Task: estimate the r2SCAN result for the neutral V_Gd defect in cubic Mg3Gd intermetallic [Fm-3m] (32 atoms/cell) (remark: not the ground state).
Answer: density of states within about 0.4 eV of the Fermi level 0.470 states/eV per atom, spin polarisation near the Fermi level -2.43 %, net spin moment of the cell 52.04 μB and largest spin moment on one atom 7.311 μB

Q: What does HSE06 give for the Pb_Sc defect in trigonal discandium carbide [P-3m1] (1 out of 18)?
A: The density of states within about 0.4 eV of the Fermi level is 0.511 states/eV per atom.